Relaxed structures from a DFT study of these cases:
- an O vacancy with added NH near the interface of amorphous HfO2 on amorphous InGa3Zn2O8
- an O vacancy near the interface of amorphous HfO2 on amorphous InGa3Zn2O8

They can include metastable forms and reference structures, such as a clean host or a free molecule. Learned potentials proposed many of the starting structures, and made any amorphous part.

A periodic cell (Ga30HHf40In10NO159Zn20, charge +5, net moment 1 μB), relaxed in r2SCAN:
261
Lattice="11 0 0 0 11 0 0 0 25.96" pbc="T T T"
Ga 0.857 4.93 0.199
O 0.611 1.436 0.462
Ga 1.822 9.411 0.554
O 4.358 10.982 0.637
O 4.519 5.766 0.732
O 0.586 8.069 0.785
O 3.454 8.495 0.907
Zn 4.822 1.882 0.953
In 9.676 2.459 1.045
O 10.266 5.879 0.962
O 7.727 9.967 1.351
O 1.829 5.611 1.677
O 7.237 5.902 1.716
Zn 7.295 0.856 1.758
Zn 7.146 7.989 1.77
In 9.816 9.867 1.869
Zn 5.746 4.61 2.03
O 1.027 10.397 1.95
O 3.212 2.004 2.123
O 6.22 2.651 2.139
Ga 4.55 9.795 2.088
Ga 1.427 1.344 2.176
Zn 2.713 3.884 2.35
Ga 0.456 6.857 2.289
In 3.443 6.848 2.428
O 9.157 7.843 2.356
O 9.374 0.901 2.476
O 0.826 3.162 2.546
Ga 8.942 5.555 2.543
O 8.897 3.689 2.551
O 5.294 8.1 2.799
O 5.812 0.076 3.01
O 1.662 7.909 3.21
O 4.193 4.839 3.293
O 3.38 10.197 3.465
Zn 7.518 2.889 3.624
O 10.613 5.801 3.587
Zn 4.1 1.056 3.673
Ga 1.544 9.722 3.736
Ga 0.388 4.183 4.029
O 1.204 0.761 4.082
O 10.301 9.705 4.122
O 8.177 6.07 4.28
In 10.108 0.87 4.504
In 9.091 7.951 4.494
Ga 6.768 10.612 4.487
Ga 5.49 7.83 4.647
O 3.601 6.982 4.708
O 7.114 8.842 4.737
O 8.032 0.97 4.936
O 10.381 2.995 5.053
O 1.892 4.697 5.064
Ga 3.737 5.121 5.087
O 3.692 2.029 5.234
O 6.644 3.56 5.166
Ga 7.296 5.197 5.579
O 1.697 9.393 5.631
O 5.803 6.282 5.658
O 5.899 0.187 6.019
In 1.972 1.196 6.024
Ga 2.778 8.008 6.002
Zn 5.069 2.885 6.181
O 4.577 8.669 6.314
O 9.84 7.83 6.447
Zn 10.976 9.379 6.525
O 10.892 0.393 6.621
Ga 7.468 1.099 6.736
Ga 10.526 3.278 6.844
O 3.965 4.535 6.931
Zn 1.727 5.149 6.978
Ga 4.751 10.323 7.124
O 1.261 2.748 7.3
O 8.135 5.186 7.266
Zn 5.528 7.212 7.314
O 10.828 5.004 7.382
O 3.09 0.044 7.452
Ga 9.586 6.381 7.511
O 2.179 7.061 7.479
O 9.157 2.245 7.584
O 6.312 2.291 7.572
O 8.334 10.739 7.746
O 7.234 7.675 8.156
Ga 9.958 0.543 8.279
In 7.772 3.535 8.574
O 0.317 9.748 8.637
Ga 7.445 9.405 8.707
O 5.744 10.29 8.695
Ga 2.131 10.286 8.845
Ga 4.302 4.639 8.866
O 4.631 6.611 8.916
Zn 1.862 2.6 9.044
Zn 5.445 1.442 9.207
O 3.896 2.842 9.314
O 9.929 6.883 9.298
Ga 2.731 7.217 9.29
O 3.342 9.03 9.476
O 6.185 4.593 9.648
O 2.674 5.365 9.743
O 1.878 0.727 9.913
In 6.533 6.663 9.889
O 7.141 2.023 10
Ga 10.643 8.585 9.955
O 9.904 0.966 10.134
O 8.838 9.244 10.06
O 9.059 3.911 10.351
Ga 9.679 5.631 10.595
O 1.252 7.709 10.555
O 6.355 8.64 10.634
Ga 4.769 9.723 10.564
O 4.811 0.539 10.837
O 1.379 3.095 10.862
Ga 8.276 1.102 11.05
Zn 0.543 0.325 11.227
In 3.307 1.886 11.247
Zn 7.092 3.622 11.311
Ga 2.026 4.817 11.372
O 8.018 6.14 11.356
Ga 7.894 9.067 11.626
O 0.086 5.193 11.664
O 10.937 9.518 11.823
In 10.425 3.065 11.965
O 5.358 5.806 12.216
H 7.943 6.72 12.174
O 3.636 3.756 12.262
O 4.386 9.089 12.306
O 7.791 10.778 12.252
Ga 1.043 7.996 12.418
O 7.867 2.281 12.534
N 5.546 4.682 12.477
O 2.467 0.661 12.694
O 2.147 6.146 12.832
O 10.78 1.21 12.872
O 7.684 7.997 13.098
O 10.523 7.305 13.298
Zn 5.808 8.361 13.306
Zn 10.034 10.337 13.381
Zn 3.312 10.086 13.472
O 1.196 3.447 13.566
O 9.698 4.104 13.716
Hf 0.185 5.447 13.817
Ga 2.907 3.905 14.001
O 2.017 8.55 13.969
Hf 7.274 0.958 14.089
Hf 1.423 1.316 14.292
Zn 8.998 7.505 14.586
O 4.129 5.121 14.673
Hf 3.141 6.955 14.694
O 5.594 2.037 14.785
O 8.693 10.7 14.758
O 4.941 7.838 14.914
O 0.256 10.643 14.967
O 7.26 4.962 15.095
O 5.945 10.528 15.081
O 2.913 2.584 15.347
Hf 5.634 3.977 15.28
O 1.618 5.609 15.304
O 2.844 10.885 15.268
O 8.345 2.167 15.362
O 10.017 5.947 15.512
Hf 8.997 4.129 15.691
O 0.385 1.947 15.925
O 7.96 7.971 16.11
Hf 4.57 0.683 16.235
Hf 9.742 0.831 16.154
Hf 1.38 9.429 16.194
Hf 6.119 8.842 16.411
O 2.598 7.726 16.523
O 10.862 8.095 16.706
O 10.857 4.096 16.966
Hf 0.574 6.159 17.036
Hf 1.718 2.987 17.176
O 5.442 4.104 17.186
O 4.598 9.866 17.354
O 5.923 1.226 17.623
O 8.296 4.443 17.562
O 5.433 7.296 17.61
O 10.001 10.416 17.551
O 3.423 1.866 17.808
Hf 9.036 8.559 17.815
O 1.99 10.192 17.839
O 9.403 1.891 17.901
O 7.291 9.707 17.949
O 2.072 4.848 17.968
Hf 6.755 5.711 18.07
Hf 3.569 8.119 18.43
O 0.964 1.847 18.635
O 10.654 5.815 18.832
O 8.138 6.963 18.762
Hf 5.204 2.85 18.872
Hf 9.957 3.718 18.873
O 1.608 7.577 18.967
Hf 6.503 0.104 19.346
Hf 2.634 0.544 19.344
Hf 10.109 0.536 19.286
O 6.016 4.792 19.59
O 3.776 6.476 19.638
O 10.085 8.461 19.56
O 6.901 2.17 19.806
Hf 1.738 5.683 19.913
O 4.616 0.993 19.953
O 3.378 9.498 19.967
O 8.708 4.601 20.143
O 8.406 10.875 20.141
O 0.784 10.805 20.181
O 0.622 3.998 20.288
O 4.103 3.479 20.446
O 9.817 2.18 20.484
Hf 9.434 6.526 20.477
Hf 0.866 8.804 20.55
O 6.167 9.849 20.955
O 2.318 1.672 21.121
Hf 4.677 5.37 21.257
O 0.378 6.817 21.258
O 8.063 7.728 21.348
Hf 7.587 3.34 21.351
Hf 0.528 2.411 21.567
O 2.606 5.62 21.734
Hf 4.367 9.1 21.856
O 10.283 9.512 21.941
Hf 8.121 9.671 21.857
O 5.28 7.236 21.998
Hf 4.155 2.076 22.056
O 6.59 4.942 22.062
O 2.302 8.469 22.06
O 9.111 5.672 22.403
O 4.177 0.017 22.498
O 6.19 2.2 22.486
O 4.199 4.037 22.921
O 8.674 2.879 22.976
Hf 7.24 6.71 22.962
Hf 1.642 6.812 23.095
O 0.483 3.56 23.166
O 0.412 1.016 23.251
O 7.238 8.74 23.517
O 8.691 10.815 23.499
Hf 10.681 10.215 23.764
Hf 9.628 4.459 23.935
O 3.164 1.779 24.028
O 0.353 8.261 23.955
O 4.269 8.968 23.997
Hf 7.094 2.221 24.408
O 3.121 6.405 24.392
O 0.323 5.849 24.515
O 5.814 6.011 24.485
O 6.069 0.343 24.631
Hf 3.928 10.907 24.551
Hf 1.263 2.23 24.708
O 8.546 6.501 24.683
Hf 4.142 4.53 24.828
O 1.905 10.391 24.973
O 8.057 3.904 25.16
Hf 7.51 10.019 25.178
O 5.427 3.037 25.39
Hf 10.208 7.423 25.399
Hf 4.657 7.516 25.356
O 9.618 9.454 25.506
O 10.685 3.553 25.552
O 2.343 3.866 25.561
Zn 7.225 5.505 25.816
O 8.172 1.249 25.89
O 6.316 8.428 25.956

A periodic cell (Ga30HHf40In10NO159Zn20, charge +6), relaxed in r2SCAN:
261
Lattice="11 0 0 0 11 0 0 0 25.96" pbc="T T T"
Ga 0.857 4.917 0.215
O 0.595 1.422 0.45
Ga 1.819 9.392 0.552
O 4.346 10.967 0.639
O 4.508 5.742 0.759
O 0.602 8.036 0.788
O 3.448 8.479 0.92
Zn 4.815 1.865 0.97
In 9.651 2.451 1.021
O 10.262 5.859 0.965
O 7.704 9.961 1.357
O 1.824 5.609 1.689
O 7.211 5.878 1.719
Zn 7.274 0.844 1.759
Zn 7.139 7.973 1.769
In 9.795 9.866 1.855
O 1.011 10.389 1.927
O 3.195 1.985 2.118
O 6.226 2.643 2.131
Zn 5.716 4.593 2.068
Ga 4.531 9.789 2.096
Ga 1.405 1.34 2.164
Zn 2.704 3.868 2.326
Ga 0.455 6.849 2.297
O 9.139 7.827 2.325
O 9.353 0.902 2.467
O 0.82 3.168 2.536
Ga 8.926 5.556 2.527
In 3.432 6.838 2.456
O 8.926 3.687 2.55
O 5.288 8.094 2.795
O 5.775 0.074 3.013
O 1.641 7.901 3.25
O 4.133 4.811 3.335
O 3.345 10.172 3.463
Zn 7.552 2.854 3.603
O 10.591 5.814 3.592
Zn 4.038 1.029 3.692
Ga 1.485 9.733 3.714
Ga 0.31 4.162 4.001
O 1.17 0.779 4.061
O 10.314 9.682 4.07
O 8.165 6.061 4.258
In 10.086 0.851 4.494
In 9.107 7.932 4.471
Ga 6.752 10.612 4.473
Ga 5.53 7.829 4.625
O 3.598 6.966 4.721
O 7.144 8.854 4.717
O 8.02 0.96 4.916
O 10.329 2.995 5.058
O 6.64 3.507 5.128
O 1.755 4.76 5.127
Ga 3.611 5.097 5.117
O 3.616 2.013 5.243
Ga 7.253 5.158 5.519
O 1.697 9.497 5.62
O 5.859 6.34 5.652
Ga 2.833 8.135 5.91
O 5.885 0.199 6.005
In 1.912 1.157 6.046
Zn 5.063 2.847 6.119
O 4.615 8.703 6.274
O 9.843 7.805 6.446
O 10.823 0.325 6.584
Zn 0.002 9.334 6.57
Ga 7.459 1.101 6.714
Zn 1.265 5.673 6.739
Ga 10.449 3.329 6.845
O 4.095 4.503 6.83
Ga 4.767 10.337 7.136
O 8.043 5.124 7.212
Zn 5.622 7.248 7.295
O 1.064 2.593 7.377
O 10.632 5.061 7.436
O 2.09 7.276 7.398
O 3.114 0.072 7.495
O 6.266 2.239 7.576
O 9.068 2.246 7.553
Ga 9.289 6.464 7.563
O 8.306 10.726 7.737
Ga 9.916 0.584 8.218
O 7.359 7.564 8.2
In 7.678 3.534 8.575
Ga 4.257 4.713 8.696
Ga 7.495 9.34 8.678
O 0.338 9.767 8.679
O 5.761 10.082 8.679
O 4.558 6.727 8.82
Ga 2.136 10.38 8.897
Zn 1.818 2.829 9.027
Zn 5.37 1.578 9.175
Ga 2.723 7.304 9.184
O 3.817 2.957 9.322
O 9.856 6.904 9.327
O 6.077 4.662 9.378
O 2.574 5.447 9.564
O 3.261 9.078 9.566
Ga 10.64 8.568 9.947
O 1.798 0.829 9.951
In 6.369 6.619 9.959
O 9.791 0.995 10.084
O 7.003 2.164 10.129
O 8.845 9.277 10.073
O 9.032 3.893 10.325
Ga 4.807 9.72 10.507
O 4.687 0.541 10.617
Ga 9.527 5.634 10.566
O 1.212 7.612 10.559
O 6.352 8.566 10.671
O 1.478 3.288 10.921
Ga 8.167 1.104 11.007
Zn 0.373 0.325 11.084
In 3.255 1.928 11.164
Ga 1.755 5.153 11.163
O 7.869 5.99 11.429
Zn 7.256 3.698 11.503
Ga 7.887 9.08 11.62
O 10.926 5.257 11.661
O 4.962 5.554 11.778
O 10.963 9.529 11.787
In 10.4 3.046 12
N 5.357 4.41 11.988
H 7.832 6.635 12.203
O 7.597 10.793 12.204
O 4.47 9.209 12.313
O 4.506 3.562 12.396
Ga 1.09 8.045 12.4
O 8.133 2.235 12.549
O 10.991 1.201 12.828
O 2.08 6.132 12.777
O 2.891 0.974 12.906
O 7.736 7.99 13.082
Zn 5.876 8.452 13.303
O 10.584 7.411 13.366
Zn 10.184 10.324 13.398
Zn 3.446 10.215 13.505
O 1.246 3.474 13.564
O 9.701 4.126 13.699
Hf 0.126 5.513 13.791
O 2.125 8.619 13.872
Hf 7.348 0.92 14.1
Hf 1.539 1.385 14.299
Ga 2.651 4.225 14.381
O 4.174 5.219 14.526
Zn 9.04 7.599 14.591
Hf 3.226 7.095 14.667
O 8.798 10.674 14.706
O 5.667 1.953 14.86
O 5.02 7.877 14.902
O 7.15 4.751 14.977
O 0.358 10.666 14.952
O 6.052 10.473 15.127
O 8.462 2.122 15.35
Hf 5.476 3.887 15.313
O 1.654 5.644 15.259
O 2.907 10.925 15.329
O 2.991 2.784 15.485
O 10.004 5.923 15.502
Hf 8.922 4.124 15.649
O 0.528 1.906 15.989
O 8.012 7.939 16.131
Hf 9.848 0.822 16.154
Hf 4.667 0.606 16.306
Hf 1.389 9.454 16.267
O 2.671 7.791 16.482
Hf 6.193 8.805 16.459
O 10.907 8.051 16.708
O 10.871 4.058 16.966
Hf 0.549 6.092 17.056
O 5.421 4.099 17.221
Hf 1.764 2.951 17.291
O 4.679 9.839 17.407
O 8.277 4.439 17.524
O 10.135 10.383 17.532
O 5.456 7.261 17.616
O 5.987 1.217 17.677
Hf 9.094 8.536 17.841
O 3.465 1.813 17.857
O 9.452 1.848 17.901
O 2.067 10.148 17.901
O 2.085 4.872 17.953
O 7.372 9.702 17.964
Hf 6.756 5.69 18.122
Hf 3.59 8.106 18.461
O 0.999 1.775 18.703
O 10.643 5.809 18.825
O 8.15 6.956 18.772
Hf 5.236 2.827 18.918
Hf 9.946 3.693 18.868
O 1.633 7.569 18.98
Hf 10.166 0.51 19.302
Hf 6.56 0.093 19.391
Hf 2.689 0.506 19.411
O 6.03 4.761 19.635
O 10.104 8.445 19.584
O 3.794 6.453 19.652
O 6.946 2.157 19.844
Hf 1.758 5.681 19.933
O 4.665 0.98 20.002
O 3.446 9.472 19.998
O 8.696 4.587 20.116
O 0.64 3.978 20.239
O 0.823 10.765 20.219
O 8.46 10.853 20.163
O 9.844 2.166 20.481
O 4.105 3.46 20.464
Hf 9.438 6.5 20.494
Hf 0.877 8.778 20.598
O 6.209 9.835 20.986
O 2.341 1.654 21.151
Hf 4.683 5.344 21.291
O 0.387 6.782 21.267
Hf 7.612 3.337 21.388
O 8.085 7.702 21.371
Hf 0.552 2.409 21.57
O 2.613 5.598 21.749
Hf 4.401 9.078 21.888
Hf 8.157 9.649 21.883
O 5.299 7.212 22.015
O 10.315 9.483 21.968
Hf 4.174 2.06 22.089
O 6.592 4.921 22.098
O 2.323 8.437 22.076
O 9.109 5.617 22.39
O 6.206 2.19 22.499
O 4.19 10.997 22.515
O 4.204 4.02 22.943
O 8.688 2.856 23.005
Hf 7.245 6.691 22.982
Hf 1.65 6.785 23.124
O 0.419 1.012 23.246
O 0.498 3.562 23.159
O 7.255 8.72 23.529
O 8.717 10.791 23.517
Hf 10.711 10.204 23.793
O 3.171 1.763 24.045
Hf 9.631 4.447 23.957
O 0.361 8.239 23.974
O 4.275 8.945 24.019
Hf 7.093 2.201 24.426
O 3.128 6.385 24.409
O 0.325 5.832 24.528
O 5.815 5.989 24.507
O 6.067 0.324 24.635
Hf 3.925 10.886 24.565
Hf 1.266 2.223 24.71
O 8.559 6.452 24.68
Hf 4.147 4.511 24.855
O 1.89 10.368 24.964
O 8.077 3.866 25.203
Hf 7.512 10.009 25.187
O 5.43 3.017 25.401
Hf 10.206 7.406 25.417
Hf 4.66 7.496 25.385
O 10.697 3.539 25.549
O 9.628 9.439 25.528
O 2.347 3.85 25.585
Zn 7.222 5.468 25.827
O 8.171 1.214 25.887
O 6.326 8.406 25.953

A periodic cell (Ga30HHf40In10NO159Zn20, charge +5, net moment 1 μB), relaxed in r2SCAN:
261
Lattice="11 0 0 0 11 0 0 0 25.96" pbc="T T T"
Ga 0.858 4.939 0.197
O 0.605 1.441 0.462
Ga 1.819 9.409 0.556
O 4.347 10.975 0.642
O 4.511 5.759 0.756
O 0.588 8.064 0.796
O 3.446 8.49 0.921
Zn 4.815 1.876 0.965
In 9.674 2.453 1.034
O 10.263 5.881 0.958
O 7.703 9.98 1.352
O 1.823 5.616 1.677
O 7.202 5.88 1.715
Zn 7.276 0.858 1.755
Zn 7.128 7.983 1.774
In 9.79 9.866 1.863
O 1.012 10.402 1.935
O 3.195 1.988 2.123
O 6.23 2.644 2.123
Zn 5.714 4.594 2.067
Ga 4.526 9.795 2.102
Ga 1.406 1.341 2.184
Zn 2.691 3.872 2.317
Ga 0.46 6.851 2.291
O 9.111 7.827 2.332
O 9.352 0.908 2.483
O 8.927 3.702 2.535
Ga 8.922 5.573 2.519
In 3.438 6.839 2.455
O 0.819 3.166 2.559
O 5.282 8.099 2.806
O 5.773 0.077 3.015
O 1.649 7.901 3.238
O 4.12 4.804 3.329
O 3.338 10.177 3.467
Zn 7.566 2.861 3.592
O 10.592 5.82 3.585
Zn 4.04 1.031 3.698
Ga 1.478 9.725 3.723
Ga 0.298 4.164 4.02
O 1.163 0.77 4.082
O 10.312 9.67 4.056
O 8.166 6.048 4.256
In 10.081 0.832 4.519
In 9.106 7.921 4.485
Ga 6.749 10.601 4.472
Ga 5.525 7.822 4.643
O 3.594 6.95 4.719
O 7.143 8.844 4.711
O 8.018 0.932 4.941
O 10.294 2.992 5.053
O 6.616 3.503 5.09
O 1.737 4.764 5.145
Ga 3.592 5.083 5.116
O 3.61 2.001 5.252
Ga 7.248 5.139 5.511
O 1.681 9.46 5.619
O 5.869 6.333 5.657
Ga 2.829 8.109 5.92
O 5.871 0.168 6.006
In 1.911 1.135 6.063
Zn 5.064 2.84 6.114
O 4.617 8.659 6.29
O 9.813 7.79 6.465
O 10.815 0.287 6.617
Zn 0.013 9.288 6.626
Ga 7.445 1.05 6.739
Ga 10.421 3.319 6.845
O 4.104 4.499 6.819
Zn 1.254 5.64 6.796
Ga 4.764 10.297 7.139
O 8.025 5.081 7.202
O 1.06 2.604 7.337
Zn 5.645 7.185 7.331
O 10.594 5.05 7.431
O 2.082 7.265 7.409
O 3.103 0.017 7.49
O 6.259 2.22 7.561
O 9.056 2.217 7.558
Ga 9.228 6.459 7.595
O 8.28 10.683 7.777
Ga 9.885 0.563 8.236
O 7.363 7.492 8.247
In 7.667 3.511 8.588
Ga 4.231 4.668 8.699
Ga 7.471 9.273 8.73
O 0.366 9.676 8.684
O 5.745 10.053 8.683
O 4.54 6.69 8.836
Ga 2.138 10.338 8.912
Zn 1.779 2.744 9.019
Zn 5.342 1.55 9.15
Ga 2.722 7.276 9.197
O 3.787 2.913 9.279
O 9.871 6.856 9.345
O 6.051 4.608 9.392
O 2.516 5.411 9.496
O 3.256 9.044 9.611
O 1.794 0.812 9.912
Ga 10.636 8.52 9.958
O 9.8 0.962 10.092
O 6.993 2.086 10.1
In 6.253 6.544 10.095
O 8.854 9.231 10.091
O 8.972 3.868 10.336
Ga 4.814 9.716 10.528
O 4.677 0.536 10.615
Ga 9.471 5.606 10.593
O 1.214 7.551 10.624
O 6.373 8.558 10.639
O 1.41 3.238 10.883
Ga 8.176 1.076 11.015
Zn 0.422 0.364 11.127
Ga 1.693 5.098 11.089
In 3.27 1.945 11.178
Zn 7.038 3.597 11.489
O 7.84 5.976 11.46
Ga 7.89 9.043 11.639
O 10.892 5.23 11.666
O 4.941 5.569 11.811
O 10.943 9.549 11.783
In 10.33 3.044 12.004
N 5.299 4.398 12.159
H 7.821 6.61 12.241
O 7.66 10.759 12.228
O 4.555 9.239 12.338
Ga 1.027 8.116 12.406
O 8.057 2.225 12.546
O 4.167 3.533 12.486
O 2.683 0.784 12.76
O 10.9 1.211 12.842
O 2.166 5.795 12.789
O 7.744 7.96 13.107
Zn 5.874 8.373 13.343
O 10.625 7.348 13.365
Zn 10.149 10.371 13.393
Zn 3.428 10.16 13.511
O 1.208 3.421 13.564
O 9.688 4.102 13.733
Ga 2.865 4.188 13.83
Hf 0.177 5.435 13.808
O 2.182 8.52 13.786
Hf 7.35 0.917 14.116
Hf 1.557 1.421 14.269
O 4.179 5.268 14.612
Zn 9.062 7.548 14.597
O 8.797 10.666 14.744
Hf 3.209 7.063 14.76
O 5.676 1.955 14.85
O 0.382 10.659 14.925
O 5.012 7.908 14.962
O 7.137 4.796 15.075
O 6.067 10.486 15.146
O 3.009 2.834 15.307
Hf 5.445 3.902 15.301
O 1.631 5.719 15.268
O 2.935 10.92 15.321
O 8.463 2.12 15.357
O 9.988 5.915 15.503
Hf 8.906 4.124 15.663
O 0.551 1.891 15.979
Hf 9.87 0.83 16.141
O 8.021 7.933 16.137
Hf 4.68 0.625 16.288
Hf 1.34 9.512 16.337
O 2.668 7.875 16.529
Hf 6.215 8.825 16.462
O 10.902 8.046 16.706
O 10.886 4.059 16.945
Hf 0.542 6.091 17.004
Hf 1.826 3.015 17.165
O 5.416 4.125 17.217
O 4.74 9.88 17.462
O 10.267 10.378 17.501
O 8.316 4.426 17.569
O 5.48 7.298 17.644
O 6.018 1.255 17.66
O 3.506 1.872 17.788
Hf 9.121 8.543 17.833
O 9.477 1.833 17.897
O 2.094 4.9 17.938
O 7.441 9.748 17.943
O 2.12 10.211 17.922
Hf 6.782 5.702 18.078
Hf 3.617 8.162 18.471
O 1.064 1.873 18.654
O 10.687 5.821 18.836
O 8.187 6.957 18.76
Hf 5.265 2.856 18.893
Hf 10.016 3.695 18.865
O 1.66 7.636 19.015
Hf 10.179 0.51 19.293
Hf 6.569 0.117 19.355
Hf 2.693 0.595 19.378
O 6.081 4.788 19.617
O 3.808 6.471 19.635
O 10.124 8.486 19.582
O 6.963 2.172 19.841
Hf 1.768 5.717 19.905
O 4.67 1.015 19.971
O 3.456 9.508 20.022
O 8.772 4.582 20.144
O 8.472 10.876 20.148
O 0.851 10.816 20.204
O 0.668 4.014 20.281
O 9.897 2.162 20.462
O 4.145 3.489 20.455
Hf 9.465 6.518 20.488
Hf 0.91 8.823 20.6
O 6.221 9.867 20.967
O 2.361 1.693 21.158
Hf 4.69 5.38 21.267
O 0.4 6.825 21.27
Hf 7.613 3.376 21.366
O 8.104 7.731 21.362
Hf 0.571 2.434 21.574
O 2.627 5.638 21.734
Hf 4.417 9.118 21.879
Hf 8.165 9.677 21.866
O 5.309 7.246 22.002
O 10.325 9.533 21.96
Hf 4.191 2.094 22.083
O 6.599 4.956 22.085
O 2.333 8.477 22.096
O 9.118 5.663 22.402
O 4.217 0.032 22.519
O 6.218 2.217 22.502
O 4.208 4.049 22.934
O 8.704 2.883 22.976
Hf 7.252 6.723 22.972
Hf 1.657 6.815 23.11
O 0.507 3.58 23.174
O 0.429 1.032 23.256
O 7.248 8.753 23.515
O 8.714 10.816 23.514
Hf 10.71 10.23 23.791
Hf 9.64 4.464 23.942
O 3.177 1.788 24.048
O 0.359 8.265 23.97
O 4.281 8.972 24.021
Hf 7.105 2.225 24.418
O 3.127 6.405 24.407
O 0.328 5.857 24.52
O 5.811 6.013 24.498
O 6.073 0.35 24.647
Hf 3.931 10.911 24.566
Hf 1.273 2.241 24.716
O 8.549 6.499 24.686
Hf 4.153 4.532 24.847
O 1.896 10.39 24.971
O 8.069 3.903 25.166
Hf 7.514 10.026 25.182
O 5.435 3.037 25.397
Hf 10.206 7.428 25.409
Hf 4.657 7.517 25.378
O 9.624 9.461 25.526
O 10.694 3.558 25.553
O 2.352 3.871 25.584
Zn 7.219 5.496 25.819
O 8.187 1.244 25.885
O 6.329 8.419 25.952
